Computed values

r²SCAN, for its lowest face gives Nb₂HfCa₂Cs₂O₁₀ (space group P2₁/c, monoclinic) a surface formation energy per unit area of 0.07 J m-2 and a surface ionization energy of 2.99 eV.

r²SCAN+rVV10 predicts that InAlAs2 (space group R3m) has a G-modulus of 35 GPa and an elastic modulus of 90 GPa.

HSE06 gives KNaInAlF6 (space group F-43m) a calculated minimum direct energy gap of 5.28 eV.

r2SCAN gives Ti₉S₁₈H (space group P3m1, trigonal) a mass per unit volume of 3.03 g/cc, an atomization energy per atom of 4.93 eV/atom and an electronic DOS g(EF) of 0.322 per eV per atom.

r2SCAN predicts that ZnBaSi (space group P6₃/mmc, hexagonal) has a ΔHf of -0.47 eV/atom.

r2SCAN predicts that TlPF₆ (space group R3̄, rhombohedral) has an ion-clamped dielectric constant (r²SCAN) of 2.32.

r²SCAN+U+rVV10 gives Nb₂NiO₆ (space group P4₂/mnm, tetragonal) a ΔHf of -2.60 eV/atom.

r2SCAN gives TaNaTe₂ (space group P6₃/mmc, hexagonal) an atomic volume of 25.3 Å^3/atom.

HSE06 gives Nb₂₀ScGdLi₂O₃₂ (space group P1, triclinic) a calculated bandgap of 1.08 eV.

r2SCAN predicts that CdS₂ (space group Pnnm, orthorhombic) has a mass per unit volume of 4.48 g/cc, a ΔE vs. competing phases of 84 meV per atom and an atomization energy per atom of 2.78 eV/atom.

r2SCAN gives the (01-12) surface of Ca2AlNbO6 (space group R-3) a surface energy σ of 1.36 J m-2.

r2SCAN gives Be₂Pt₃La (space group P6/mmm, hexagonal) a mass per unit volume of 13.14 g/cc, an atomization energy per atom of 5.78 eV/atom and an electronic DOS g(EF) of 0.301 per eV per atom.

In the lab, ZnO (P63mc) shows a Young's modulus of 127 GPa. In the lab, ZnO (zincite, P63mc) shows a shear modulus of 46.8 GPa (298 K, isotropic average). r2SCAN gives ZnO (space group Cmmm) a G-modulus of 45 GPa and an elastic modulus of 124 GPa.

r2SCAN predicts that Ti2BeZn (space group Fm-3m) has an atomic volume of 14.0 Å^3/atom.

r²SCAN+rVV10 predicts that the (001) surface of Ba2BeS2F2 (space group Ibam) (atoms: as cut) has an IE (semilocal DFT) of 5.79 eV and an electron affinity Eea calculated with a semilocal XC functional of 1.95 eV.

DD-RSH-CAM, as a correction to r²SCAN+rVV10 gives a (010)-oriented surface of GaLiCs₂As₂ (space group Ibam, orthorhombic) an IP (DD-RSH-CAM) of 1.76 eV and an electron affinity (EA) from the DD-RSH-CAM hybrid functional of -0.22 eV.

r2SCAN predicts that Zn₃Pd₃RhLi (space group R3̄m, rhombohedral) has a bulk modulus B of 152 GPa.

r2SCAN predicts that Y₁₁NaC₆ (space group Cm, monoclinic) has a crystal elongation from the Wulff construction of 1.01, a flatness of the equilibrium crystal shape of 1.46, a percentage of total facet area from the dominant form in the equilibrium morphology of 34 %, a mean specific surface energy of the Wulff polyhedron of 0.93 J m-2, an E_f of a 5 nm nanoparticle of -0.124 eV/atom and a Wulff crystal sphericity of 0.87.

r2SCAN gives Al₈Tc₉Ge₁₀ (space group Pmm2, orthorhombic) a mass per unit volume of 7.92 g/cc, a ΔE vs. competing phases of 22 meV per atom, an atomization energy per atom of 5.00 eV/atom and an electronic DOS g(EF) of 0.21 per eV per atom.

r²SCAN+rVV10 predicts that SnHgCu₂Te₂Se₂ (space group C2, monoclinic) has a mass per unit volume of 6.63 g/cc, a ΔE vs. competing phases of 23 meV per atom and an atomization energy per atom of 3.09 eV/atom.

r²SCAN+rVV10 gives OsRe₁₆WAs₄₂ (space group Cm, monoclinic) a calculated bandgap of 0.00 eV.

r2SCAN gives Cu3PSe4 (space group Pmn21) a G-modulus of 31 GPa and an elastic modulus of 82 GPa.

r²SCAN+rVV10 gives SbS₂ (space group C2/m, monoclinic) a mass per unit volume of 4.42 g/cc, a ΔE vs. competing phases of 27 meV per atom and an atomization energy per atom of 3.22 eV/atom.

HSE06 predicts that GaCuSiTe₄ (space group I4̄, tetragonal) has a magnetic moment of 0.00 μB per atom.